Simulation summary

hole-induced peroxide defect (self-trapped holes, net charge +2) in underdense amorphous InGaZnO4 (5.24 g/cm³), in a few-Å radius around an O site at the VB edge, original nearest neighbors In 2.06 Å, In 2.08 Å, In 2.09 Å by HSE06 (relaxed in HSE06) (remark: a learned potential made the glass; not checked against measurements, and a related check on crystals missed; one site in one model; includes a lasting rearrangement of the glass) => trap depth E_c − E_t (+2/0) 1.62 eV, trap depth E_c − E_t (+2/+1) 0.86 eV, trap level E_t − E_v (+2/0) 0.79 eV, trap level E_t − E_v (+2/+1) 1.55 eV